| Crystal | Space group | Functional | Result |
|---|---|---|---|
| HfTaNbAl9 | Fmm2 | HSE06 | enthalpy of formation -0.44 eV atom⁻¹ |
| ScNi2Si | P63/mmc | PBEsol | C33 212.9 GPa; C44 69.00 GPa; Poisson's ratio (Hill) 0.282; longitudinal wave velocity of the polycrystalline aggregate 6.582 km s⁻¹; transverse elastic wave velocity in the polycrystal 3.628 km s⁻¹; Debye temperature derived from elastic moduli 506.8 K |